First-principles data

CsHgAsO4 [P21/m]; r2SCAN; m_e* at 7° from a 0.42 mₑ; electron effective mass along b 0.49 mₑ; conduction-band effective mass at 7° from the normal to the (001) plane 0.81 mₑ
monoclinic KClO3 [P21/m]; r2SCAN; electron eff. mass (7° off the (100) normal) 1.6 mₑ; electron effective mass along b 2.0 mₑ; electron effective mass along a direction 7° from [001] 4.0 mₑ
K3Ho2ScO6 [C2/m]; r2SCAN; effective electron mass at 2° to the [10−1] direction 0.80 mₑ; m_e* perpendicular to that axis 0.71 mₑ
MgH4C4O6 [I222]; r2SCAN; electron effective mass along a 2.4 mₑ; effective electron mass in the c direction 4.4 mₑ; electron effective mass along b 7.1 mₑ